First-principles data

When an extra Zn atom in amorphous SnO2 (charge +2, mean over cells' lowest sites) is calculated with r2SCAN meta-GGA (remark: this method missed its lab check; a learned potential made the glass), the dNN of Zn is 1.90 Å.